Computed values

CaSn2O3 (Pnma) | r2SCAN+rVV10 (on a learned potential's structures, which DFT didn't relax again where its forces were small, with any size correction from that potential's own relaxations) (remark: here with no correction for the supercell's size) | migration barrier for O by vacancies along the easiest path: 0.61 eV
Fe2Mg7O9 (No. 225), ion: O, by: vacancy, directions: 1 | r2SCAN+U (on a learned potential's structures, which DFT didn't relax again where its forces were small, with any size correction from that potential's own relaxations) (remark: here with no correction for the supercell's size) | migration barrier for O by vacancies along the easiest path: 3.87 eV